Simulation summary

SiO2, recoiling O atom, α-quartz structure, bonded to 2 Si, 180-atom cell at 0 K, kicked about 3° off [000-1], 45° from pointing at a bonded neighbour, on a line that passes 1.2 Å from the Si atom 1.1 Å ahead by r2SCAN molecular dynamics -> maximum excursion d_max of the primary knock-on atom (PKA) following a recoil of 11.9 eV 1.80 angstrom, maximum excursion d_max of the primary knock-on atom (PKA) following a recoil of 14.3 eV 2.07 angstrom, maximum excursion d_max of the primary knock-on atom (PKA) following a recoil of 17.2 eV 2.51 angstrom, maximum excursion d_max of the primary knock-on atom (PKA) following a recoil of 18.8 eV 2.95 angstrom, maximum excursion d_max of the primary knock-on atom (PKA) following a recoil of 20.6 eV 3.50 angstrom
amorphous ZrSiO4, reaction Zr-O + H2O → Zr-OH + H-O of one molecule with one Zr-O bond, at one 2.12 Å bond picked as typical, with the attacked Zr bonded to 7 O, and the leaving O to 3 Zr at angles of 109° and 132° to the bond by r2SCAN+rVV10 (remark: this method missed its lab check on reaction energies; a learned potential made the glass; other bonds change too; the search is unsure in glasses with a metal; the attacked bond doesn't fully break; includes a lasting rearrangement of the glass) -> net reaction energy E_rxn (reference: molecule in vacuum and empty glass matrix, negative values favorable) 0.08 eV
Al4Ca [I4/mmm], Al vacancy by r2SCAN + transition-state theory with r2SCAN vibrations (remark: this method missed its lab check on diffusion in compounds) -> base-10 logarithm of the c-axis defect diffusivity in cm²/s at 300 °C -4.9
the gas-phase dissociation CHCl2Br → CHCl2 + Br by CCSD(T)//ωB97X-D3(BJ) (remark: not checked against measurements) -> bond dissociation energy at 0 K 2.49 eV